Computed values

self-trapped holes (a peroxide at charge +2) in amorphous InGaZnO4 of low density (5.24 g/cm³), on atoms within a few Å of an O site at the top of the valence band, originally bonded to Ga at 1.81 Å, Zn at 1.93 Å, Zn at 1.95 Å; DD-PBE0 (remark: a learned potential made the glass; not checked against measurements, and a related check on crystals missed; one site in one model); (+2/0) charge transition level below the CBM: 2.56 eV; (+2/0) charge transition level above the VBM: 1.18 eV